DFT results

formula & case & functional & remark & net spin moment (charge state +1) [μB] & length of the H atom's shortest bond, to O (charge state +1) [Å] & intrinsic atomic orbital (IAO) charge of the H atom (charge state +1) [e] \\
\hline
H interstitial near the amorphous HfO$_{2}$/monolayer MoS$_{2}$ interface & 0.5 Å into the amorphous HfO2 from interface 2, bonded to 1 O at charge +1, bonded to 1 Hf at charge -1 & HSE06+D3(BJ) & one site in one model & 0.00 & 0.961 & 0.36 \\